Computed values

| Compound | Space group | Method | Longest distance from K to its first shell of neighbours [Å] |
|---|---|---|---|
| KScTi$_{2}$O$_{6}$ | Pmm2, no. 25 | PBEsol | 3.138 |